First-principles data

| compound | space group | case | theory | result |
|---|---|---|---|---|
| Cu2MgSiTe4 | I-42m, tetragonal | - | PBEsol | compression modulus 54 GPa |
| rhombohedral graphite (C) | - | ε_[11-20] = +1%, uniaxial | GFN1-xTB (tight binding) | E(ε) − E(0) 2.810 meV atom⁻¹; uniaxial tensile stress (negative in compression) 10.48 GPa |